- MgZn7O8 (C2/m): HSE12s calculated largest E$_{g}$ near the Fermi energy 3.477 eV, calculated energy gap between occupied and unoccupied states 3.477 eV
- Ru2Al3 (I4/mmm), Pd substituting for Ru, 1 in 18: GAM (remark: doubtful: it includes the strain energy of another functional's geometry) substitutional energy -0.1 eV
- Fe$_{7}$Ni (R$\bar{3}$m), neutral V$_{\mathrm{Fe}}$ center (site 4 of 4), in the iron-rich limit, using a cell of 32 atoms: GGA-PBEsol E$_{form}$ 2.2 eV
- (11$\bar{2}$0) In$_{3}$AlSb$_{4}$ surface (P3m1), 11.3 Å slab: GGA-PBEsol CBM depth below vacuum 3.9 eV
- (100) Ca$_{2}$CdBi$_{2}$ surface (Cmc2$_{1}$), 9.5 Å slab: PBEsol+D3(BJ) (remark: doubtful: it includes the strain energy of another functional's geometry) γ$_{surf}$ 1.0 J m⁻²
- NaMnCl$_{3}$ (R$\bar{3}$): DSH calculated largest E$_{g}$ near the Fermi energy 7.375 eV, calculated energy gap between occupied and unoccupied states 7.375 eV, largest single-site spin moment (m$_{max}$) 4.709 μB
- HfTiNb$_{4}$Ga$_{6}$ (C2/m): HSE06 hybrid DFT calculated band gap 0.0 eV
- La$_{2}$RhAl$_{4}$Ge$_{2}$ (C2/m), neutral La$_{\mathrm{Al}}$ center, 36-atom host supercell: GGA-PBEsol DOS within ~0.4 eV of E$_{F}$ 0.432 states/eV per atom
- Ta$_{5}$Mo$_{2}$ (C2/m): optB88-vdW calculated band gap 0.0 eV
- Ag$_{3}$AsS$_{4}$ (I$\bar{4}$2m): r2SCAN meta-GGA calculated largest E$_{g}$ near the Fermi energy 0.798 eV, calculated energy gap between occupied and unoccupied states 0.798 eV
- Hf4ZrSe10 (C2/m), neutral Hf vacancy (site 2 of 2), 45-atom cell, from the pure elements: r2SCAN+D3(BJ)-ATM (remark: doubtful: it includes the strain energy of another functional's geometry) E$_{form}$ 7.5 eV
- Sc$_{7}$P$_{3}$ (P6$_{3}$mc), neutral V$_{\mathrm{Sc}}$ center (site 1 of 3), in the scandium-rich limit, using a cell of 40 atoms: HSE06 hybrid DFT (remark: doubtful: it includes the strain energy of another functional's geometry) E$_{form}$ 2.7 eV
- Fe$_{2}$Co$_{2}$PtNi$_{3}$ (Pmm2): GGA-PBEsol DOS within ~0.4 eV of E$_{F}$ 0.863 states/eV per atom, spin polarization P close to the Fermi level -44.59 %, largest single-site spin moment (m$_{max}$) 2.903 μB
- WMoSi$_{3}$C$_{5}$ (R3m), Ge$_{\mathrm{C}}$ center (next to 1 Mo and 3 Si), substitution level 1/20: HSE06 hybrid DFT (remark: doubtful: it includes the strain energy of another functional's geometry) substitutional energy 2.8 eV
- (110) ScAgZn$_{2}$ surface (F$\bar{4}$3m), 4.5 Å slab: HSE03 (remark: doubtful) DOS within ~0.2 eV of E$_{F}$ 0.415 states/eV per atom
- K$_{2}$TaRuO$_{6}$ (Fm$\bar{3}$m), Nb$_{\mathrm{Ta}}$ center, substitution level 1/4: GGA-PBEsol (remark: not the ground state; doubtful) DOS within ~0.4 eV of E$_{F}$ 0.409 states/eV per atom, spin polarization P close to the Fermi level 14.76 %, net μ$_{spin}$ per cell 5.252 μB, largest single-site spin moment (m$_{max}$) 0.818 μB
- Sr9CaSi6 (C2/m), neutral Si interstitial, 32-atom cell: GGA-PBEsol maximum displacement of a host atom from its unrelaxed position 1.071 angstrom
- Ge$_{3}$Si$_{5}$ (P2/m), Sb$_{\mathrm{Si}}$ center (site 3 of 5), substitution level 1/20: r2SCAN+SOC substitutional energy 1.0 eV
- (101) Zr$_{2}$BiO$_{2}$ surface (I4/mmm), 7.1 Å slab: r2SCAN meta-GGA γ$_{surf}$ 1.1 J m⁻²
- ordered Hf₀.₅Ti₀.₅Ga (P4/mmm, tetragonal), Hf-site Mo, sublattice concentration 1/8: PET-OMAD-S (machine-learned potential) substitutional energy 0.8 eV
- Mg$_{7}$In (P$\bar{6}$m2), Sn$_{\mathrm{Mg}}$ center (site 2 of 3), 1.59% Sn doping: GGA-PBEsol DOS within ~0.4 eV of E$_{F}$ 0.423 states/eV per atom
- ZrRh$_{5}$Si (P4/mmm), Pd$_{\mathrm{Rh}}$ center (11-fold site), substitution level 1/20: GGA-PBEsol substitutional energy -0.2 eV
- RuSn$_{2}$ (I4/mcm), Bi$_{\mathrm{Ru}}$ center, 12.5% Bi doping: GGA-PBEsol DOS within ~0.4 eV of E$_{F}$ 0.526 states/eV per atom
- (111) C surface (Fd$\bar{3}$m), 6.2-Å-thick slab passivated with hydrogen: SCC-DFTB+LJ (tight binding) calculated lowest direct bandgap 7.707 eV [expt.: bulk C (diamond, Fd-3m): smallest direct gap 7.12 eV (onset of direct absorption, natural diamond, optical absorption)]
- ZnTeMoO$_{6}$ (P2$_{1}$2$_{1}$2), 2D form, 2L: PET-MAD-S 1.6+D3(BJ) (machine-learned potential) energy of cleavage 0.6 J m⁻²
- (101) Mg$_{2}$Zr$_{2}$Zn surface (I4/mmm), 9.3 Å slab: DFT-LDA calculated band gap 0.0 eV
- (100) LaRuIrP$_{2}$ surface (P4/nmm), 4.2 Å slab: GGA-PBEsol (remark: doubtful) DOS within ~0.2 eV of E$_{F}$ 0.784 states/eV per atom
- La6BiSb3Te2 (P-1), Ba substituting for La (next to 1 Bi, 3 Sb and 2 Te), 1 in 18: HSE06 hybrid DFT DOS within ~0.4 eV of E$_{F}$ 0.289 states/eV per atom
- 2H-TaS$_{2}$: DFT-LDA DOS within ~0.4 eV of E$_{F}$ 0.639 states/eV per atom
- (10$\bar{1}$1) Ni$_{3}$In$_{2}$ surface (P6$_{3}$/mmc), 8.5 Å slab: HSE06 hybrid DFT (remark: doubtful: it includes the strain energy of another functional's geometry) γ$_{surf}$ 1.3 J m⁻²
- MgScCu$_{4}$ (F$\bar{4}$3m): GGA-PBEsol formation energy per atom -0.2 eV/atom
- LaIr$_{2}$Ga$_{2}$ (I4/mmm), neutral La$_{\mathrm{Ga}}$ center, 25-atom host supercell: r2SCAN-L DOS within ~0.4 eV of E$_{F}$ 0.427 states/eV per atom